Simulation summary

[r2SCAN] Cd2ZnSe2S [#44]: calculated density = 5.23 g/cm3, decomposition energy ΔEd (compound minus competing phases) = 38 meV atom⁻¹, cohesive energy (E_coh) = 2.73 eV per atom
[r2SCAN] Ti3Mn [#71]: calculated density = 5.44 g/cm3, decomposition energy ΔEd (compound minus competing phases) = 2 meV atom⁻¹, cohesive energy (E_coh) = 4.38 eV per atom, DOS at the Fermi level = 0.66 per eV per atom
[r2SCAN] Sc5Sn3 [#193]: calculated density = 5.15 g/cm3, decomposition energy ΔEd (compound minus competing phases) = -82 meV atom⁻¹, cohesive energy (E_coh) = 4.47 eV per atom, DOS at the Fermi level = 0.61 per eV per atom
[rev-vdW-DF2] alpha-tin selenide [#62]: calculated density = 6.02 g/cm3, decomposition energy ΔEd (compound minus competing phases) = -93 meV atom⁻¹ [measured: density 6.179 g/cm³ (orthorhombic, 300 K)]